DFT results

## OH-terminated α-cristobalite SiO₂(101) with 4.9 single Si-OH groups per nm², band of the symmetric Hf-O stretch of O bonded to C and Hf (mixed with the O-C stretch of CH3 bonded to O; one mode per cell) at the reacting site after the step O-Hf(OMe)3* + H2O → O-Hf(OH)(OMe)2* + MeOH (earlier: Hf(OMe)4 monomer binds at O-H and loses OMe as MeOH), A_cell = 1.6 nm²
GGA-PBEsol results
remark: not checked against measurements; the product may have lower forms; less sure, as it couples to atoms that were held
IIR per cell (E ⊥ surface): 14 km/mol

## β-Si3N4(0001) with 6.0 NH2 and 6.0 NH per nm², band of the umbrella of CH3 bonded to N (2 modes per cell) at the reacting site after the step N-H* + Mo(NtBu)2(NMe2)2 → N-Mo(NtBu)2(NMe2)* + HNMe2, 1.5 nm² cell
rev-vdW-DF2 results
remark: not checked against measurements; the product may have lower forms
IIR per cell (E ⊥ surface): 0.1 km/mol